{"formula": "gas-phase oxidative addition Rh(MeCp) + Si2H6 → Rh(MeCp)(SiH3)2", "xc": "transition-state theory with Eckart tunneling on PBE0-D3(BJ)//ωB97X-D3(BJ)", "remark": "the same calculation in ωB97M-V missed its lab check on rates; in ωB97M-V at 300 °C it's limited by collisions, so only an upper bound; needs a change of spin, so may be far slower; overstated, as the saddle lies below the reactants; may be far slower at low pressure; a path in another spin may be far faster", "log10 of the high-pressure rate constant k∞ (cm³ molecule⁻¹ s⁻¹) on the triplet potential energy surface at T = 100 °C": -9.5, "log10 of the high-pressure rate constant k∞ (cm³ molecule⁻¹ s⁻¹) on the triplet potential energy surface at T = 200 °C": -9.4, "log10 of the high-pressure rate constant k∞ (cm³ molecule⁻¹ s⁻¹) on the triplet potential energy surface at T = 300 °C": -9.4, "log10 of the high-pressure rate constant k∞ (cm³ molecule⁻¹ s⁻¹) on the triplet potential energy surface at T = 400 °C": -9.4}